First-principles data

Q: What does DFT (PBEsol) give for K2InBiI6 (potassium indium bismuth iodide) in Fm-3m, #225?
A: The a-axis lattice constant is 12.33 angstrom, the crystallographic density D_x is 4.118 g/cm^3, the mean distance to the closest neighbouring atom is 3.319 angstrom, the shortest I–neighbor distance in the first coordination shell is 3.050 angstrom and the longest I bond length in the first coordination shell is 3.117 angstrom.

Q: What does DFT (PBE) give for Cs3RbCl4 (cesium rubidium chloride) in Cmmm, #65 ((001) plane strained biaxially by +1%)?
A: The a-axis lattice constant is 8.403 angstrom, the lattice parameter b is 16.80 angstrom, the lattice parameter c is 4.144 angstrom, the crystallographic density D_x is 3.555 g/cm^3, the mean distance to the closest neighbouring atom is 3.585 angstrom and the shortest Rb–neighbor distance in the first coordination shell is 3.566 angstrom.

Q: What does DFT (PBEsol) give for IrNiGeSi in Pmc21, #26 (-0.5% axial strain in the [010] direction)?
A: The a-axis lattice constant is 3.441 angstrom, the lattice parameter b is 5.885 angstrom, the lattice parameter c is 5.406 angstrom, the crystallographic density D_x is 10.67 g/cm^3, the mean distance to the closest neighbouring atom is 2.353 angstrom and the shortest Ge–neighbor distance in the first coordination shell is 2.344 angstrom.

Q: What does DFT-LDA give for TiMo in C2/m (+1.5% uniaxial strain along [001])?
A: The a-axis lattice constant is 9.903 angstrom, the lattice parameter b is 3.082 angstrom, the lattice parameter c is 6.426 angstrom, the crystallographic density D_x is 7.832 g/cm^3, the mean distance to the closest neighbouring atom is 2.636 angstrom and the shortest Ti–neighbor distance in the first coordination shell is 2.626 angstrom.

Q: What does DFT (PBE) give for ErCo3Ga2 in P6/mmm?
A: The a-axis lattice constant is 8.927 angstrom and the lattice parameter c is 3.839 angstrom.

Q: What does DFT (PBE) give for PdCrO2 (palladium chromium oxide) in C2/m, #12 ((010) plane strained biaxially by -2.25%)?
A: The a-axis lattice constant is 4.891 angstrom, the lattice parameter b is 3.037 angstrom, the lattice parameter c is 6.178 angstrom, the crystallographic density D_x is 7.128 g/cm^3, the mean distance to the closest neighbouring atom is 1.962 angstrom and the shortest Pd–neighbor distance in the first coordination shell is 1.987 angstrom.

Q: What does DFT (PBEsol) give for Fe2AsSb in Amm2, #38?
A: The a-axis lattice constant is 4.975 angstrom, the lattice parameter b is 11.34 angstrom, the lattice parameter c is 6.377 angstrom, the crystallographic density D_x is 8.539 g/cm^3, the mean distance to the closest neighbouring atom is 2.417 angstrom and the shortest As–neighbor distance in the first coordination shell is 2.346 angstrom.

Q: What does DFT (PBE) give for Si5C4Ge in Cm?
A: The a-axis lattice constant is 17.33 angstrom, the lattice parameter b is 3.199 angstrom, the lattice parameter c is 4.668 angstrom, the crystallographic density D_x is 3.476 g/cm^3, the mean distance to the closest neighbouring atom is 1.855 angstrom and the ∠(a, c) of the conventional cell is 105.4 °.

Q: What does DFT (PBE) give for NiCuAl2 in P4/mmm?
A: The a-axis lattice constant is 2.935 angstrom, the lattice parameter c is 5.891 angstrom, the crystallographic density D_x is 5.768 g/cm^3 and the mean distance to the closest neighbouring atom is 2.525 angstrom.

Q: What does DFT (PBEsol) give for GeSiO4 in C2221 (+2% uniaxial strain along [001])?
A: The a-axis lattice constant is 7.071 angstrom, the lattice parameter b is 7.074 angstrom, the lattice parameter c is 7.154 angstrom, the crystallographic density D_x is 3.057 g/cm^3, the mean distance to the closest neighbouring atom is 1.649 angstrom and the shortest O–neighbor distance in the first coordination shell is 1.630 angstrom.

Q: What does r2SCAN meta-GGA give for WMoSi4 (tungsten molybdenum silicide) in Cmme, #67?
A: The a-axis lattice constant is 4.539 angstrom, the lattice parameter b is 7.811 angstrom, the lattice parameter c is 9.076 angstrom, the crystallographic density D_x is 8.094 g/cm^3 and the mean distance to the closest neighbouring atom is 2.585 angstrom.

Q: What does DFT (PBEsol) give for BaGa2ZrO6 (barium gallium zirconium oxide) in R32, #155?
A: The a-axis lattice constant is 5.480 angstrom, the lattice parameter c is 13.37 angstrom, the crystallographic density D_x is 6.650 g/cm^3 and the mean distance to the closest neighbouring atom is 2.030 angstrom.